First-principles data

With r2SCAN+SOC, we obtain for mobile holes (h⁺) in ZnBaSi3O8 (space group P-1, No. 2) (remark: The holes are so heavy that they may hop rather than move in bands, which the calculation assumes) a maximum PF/τ at 300 K of 4.9 ×10¹⁰ W/(m K² s), a maximum PF/τ at 600 K of 5.5 ×10¹⁰ W/(m K² s) and a maximum PF/τ at 900 K of 5.2 ×10¹⁰ W/(m K² s).
With r2SCAN+SOC, we obtain for electron transport in La2SiO4Se (space group Pbcm, No. 57) (remark: The electrons are so heavy that they may hop rather than move in bands, which the calculation assumes) a maximum PF/τ at 300 K of 2.6 ×10¹⁰ W/(m K² s), a maximum PF/τ at 600 K of 2.5 ×10¹⁰ W/(m K² s) and a maximum PF/τ at 900 K of 2.0 ×10¹⁰ W/(m K² s).
Calculations on electron transport in Sn7TiO16 (space group Immm, No. 71) with HSE06+SOC yield a maximum PF/τ at 300 K of 2.2 ×10¹⁰ W/(m K² s), a maximum PF/τ at 600 K of 7.2 ×10¹⁰ W/(m K² s) and a maximum PF/τ at 900 K of 13 ×10¹⁰ W/(m K² s).
With r2SCAN+SOC, we obtain for electron transport in hexagonal ZnTe (space group P6_3mc, No. 186) a maximum PF/τ at 300 K of 20 ×10¹⁰ W/(m K² s), a maximum PF/τ at 600 K of 73 ×10¹⁰ W/(m K² s) and a maximum PF/τ at 900 K of 130 ×10¹⁰ W/(m K² s).
With r2SCAN+SOC, we obtain for mobile holes (h⁺) in SbTeI (space group C2/m, No. 12) (remark: The undoped crystal's own electrons and holes change the coefficient by 10 μV/K or more up to 10¹⁹ per cm³ at 900 K, and the second set's often at heavier doping and lower temperature too. Those values hang on the gap, and on giving electrons and holes the same relaxation time. r2SCAN usually makes a gap too narrow. HSE06 gives these bands a gap of 1.04 eV) a maximum PF/τ at 300 K of 8.1 ×10¹⁰ W/(m K² s), a maximum PF/τ at 600 K of 24 ×10¹⁰ W/(m K² s) and a maximum PF/τ at 900 K of 43 ×10¹⁰ W/(m K² s).
With r2SCAN+SOC, we obtain for mobile holes (h⁺) in Ta2ZnO6 (space group Pbcn, No. 60) a maximum PF/τ at 300 K of 9.3 ×10¹⁰ W/(m K² s), a maximum PF/τ at 600 K of 15 ×10¹⁰ W/(m K² s) and a maximum PF/τ at 900 K of 16 ×10¹⁰ W/(m K² s).
With HSE06+SOC, we obtain for electron transport in AlCd2AgSe4 (space group I-42m, No. 121) a maximum PF/τ at 300 K of 1.5 ×10¹⁰ W/(m K² s), a maximum PF/τ at 600 K of 4.2 ×10¹⁰ W/(m K² s) and a maximum PF/τ at 900 K of 7.5 ×10¹⁰ W/(m K² s).
Calculations on electron transport in LiCl·H2O (space group Cmcm, No. 63) with r2SCAN+SOC yield a maximum PF/τ at 300 K of 2.9 ×10¹⁰ W/(m K² s), a maximum PF/τ at 600 K of 8.0 ×10¹⁰ W/(m K² s) and a maximum PF/τ at 900 K of 14 ×10¹⁰ W/(m K² s).